| Formula | Case | Method | Remark | log10(R_Ru(0001)/R_SiO2) for uptake at 250 °C | log10(R_Ru(0001)/R_SiO2) for uptake at 350 °C |
|---|---|---|---|---|---|
| clean (0001) surface of ruthenium in comparison with amorphous SiO2 bearing 4.1 OH per square nanometer | initial uptake of bis(acetylacetonato)dicarbonylruthenium with no inhibitor, precursor at 10 Pa | transition-state theory on r2SCAN+rVV10 (no better than guessing on published processes) | this method missed its lab check on sticking probabilities; first steps on ideal surfaces, not a film's selectivity; one patch of a glass that a learned potential made; the slab has a lower form; this approach missed its lab check on selectivity; uptake on Ru(0001) may be too high; uptake on SiO2 is rough | 11.9 | 10.4 |